Task: estimate the DFT-PBEsol result for Mg2SnO3 [P2/m].
Answer: atomic volume 12.1 Å³ per atom

Q: What does DFT-PBEsol give for BaCdAsF [P4/nmm] (+1.5% uniaxial deformation along [001], cell otherwise fixed) (remark: doubtful)?
A: The ⟨ε∞⟩ is 8.643 and the long-wavelength index of refraction (isotropic average) is 2.940.

Task: estimate the DFT-r2SCAN result for La4O3 [I4/mmm] (+0.5% biaxial strain in the (001) plane).
Answer: relative change in the (001) interplanar spacing -0.506 %

Q: What does r2SCAN+SOC give for fcc Fe (-1.5% uniaxial deformation along [110], cell otherwise fixed)?
A: The total magnetic moment per atom is 2.80 μ_B/atom.
Experiment gives Fe (fcc, Fm-3m) a saturation moment per atom of 2.5 μB (film, metastable fcc, epitaxial, high-spin, lattice constant 3.65 A).

Task: estimate the DFT-r2SCAN result for Y3P2Bi [P-3m1] (at p = 2 GPa).
Answer: cell length a 4.084 Å, unit cell dimension c 20.64 Å, density 5.989 g cm⁻³, mean nearest-neighbor separation 2.868 Å, minimum distance from P to its nearest neighbors 2.807 Å and d_max from P to its first coordination shell 2.866 Å

Task: estimate the DFT-HSE06 result for BaCu4Sb2 [R-3m].
Answer: average DOS within approximately ±0.2 eV of the Fermi level 0.204 states/eV per atom

Q: What does DFT-r2SCAN give for Mn5B2 [C2/c] (+3% uniaxial deformation along [010], cell otherwise fixed)?
A: The total magnetic moment per atom is 2.15 μ_B/atom.

Task: estimate the DFT-PBEsol result for RhNiCuAl [Pmmm].
Answer: ΔHf -0.46 eV atom⁻¹